Q: What does r²SCAN-L give for FrPtClF₅ (Cm) (remark: doubtful: the cell and its end members may not have kept one structure)?
A: The E_mix (ref. FrPtF₆ and FrPtCl₆, both R-3m) is -8.542 meV/atom.